Computed values

1. BaGa4Se7 (#7): r2SCAN+rVV10 ρ 5.12 g cm⁻³, energy above the lowest-energy combination of other phases 2 meV atom⁻¹, cohesive energy Ec 3.80 eV per atom
2. AgCuIn2Te4 (I-42m): r2SCAN+rVV10 formation enthalpy -0.33 eV per atom
3. S9Sr4Ta2 (#13): DFT (r2SCAN) ρ 4.43 g cm⁻³, energy above the lowest-energy combination of other phases 33 meV atom⁻¹, cohesive energy Ec 5.14 eV per atom
4. Ca3O6Te (#163): hybrid DFT (HSE06) calculated energy gap 5.05 eV
5. Li4S2Si2Sr (#164): DFT (r2SCAN) total magnetic moment per atom 0.00 μ_B/atom
6. Ag2GeMgSe4 (#82): r2SCAN+rVV10 ρ 5.13 g cm⁻³, energy above the lowest-energy combination of other phases 29 meV atom⁻¹, cohesive energy Ec 3.40 eV per atom
7. Bi2Cu2Se5 (#156), no spin: r2SCAN+rVV10 atomic volume 25.1 Å³ per atom
8. ordered Cd0.5Zn0.5O (#33): the study of doping limits (r2SCAN, against HSE06's band edges) VBM-referenced Fermi energy at the hole-doping limit 0.20 eV, n-type pinning energy below the CBM -2.03 eV
9. Zn7In2Te9 (P3m1): DFT (r2SCAN) ρ 5.78 g cm⁻³, cohesive energy Ec 2.49 eV per atom, density of states at the Fermi energy 0.068 per eV per atom
10. Bi2ErSc (10-10) surface (#164): DFT (r2SCAN) (remark: on (10−10), with the saddle 0.22 eV below the gas) r2SCAN E_act for surface dissociation of NH3 (gas-phase initial state) 0.00 eV
11. HfZr2Si (P42/n), (130) surface: DFT (r2SCAN) surface energy 1.97 J/m2
12. AsBGeO8Ti (#144): hybrid DFT (HSE06) calculated energy gap 5.43 eV
13. Hf2Li2MgN4 (#166): r2SCANh atomic volume 10.4 Å³ per atom
14. Ca7N6Ti (#72): DFT (r2SCAN) ρ 2.99 g cm⁻³, energy above the lowest-energy combination of other phases 27 meV atom⁻¹, cohesive energy Ec 4.61 eV per atom
15. NTa2 (#164): DFT (r2SCAN) formation enthalpy -0.91 eV per atom [measured: NTa2 (phase not stated): formation enthalpy -65 kcal/mol (298 K)]
16. AcO (#156): r2SCAN+rVV10 formation enthalpy -3.00 eV per atom
17. DyO6Tm3 (#206), neutral vacancy on the O sublattice: DFT (r2SCAN) (remark: 4f moments left out) net moment change per monovacancy (ΔM_vac) 0.00 μB
18. As4Ra4Sn (#137): r2SCAN+rVV10 calculated Eg^dir 0.63 eV
19. Bi4I4MgSr7 (#7): r2SCAN+rVV10 G 15 GPa, elastic modulus 38 GPa
20. Ni7In4Sn3 (P6/m): DFT (r2SCAN) formation enthalpy -0.21 eV per atom
21. paramelaconite (Cu4O3): r2SCAN+U ρ 6.02 g cm⁻³, energy above the lowest-energy combination of other phases 4 meV atom⁻¹ [measured: density 6.04 g/cm³ (paramelaconite, tetragonal)]
22. HgScInSnS6 (I41md), (001) surface: r2SCAN+rVV10 surface energy 0.46 J/m2
23. CdLi2S4Si (#31): DFT (r2SCAN) atomic volume 20.6 Å³ per atom
24. Hf2PdS4 (#12): DFT (r2SCAN) atomic volume 20.7 Å³ per atom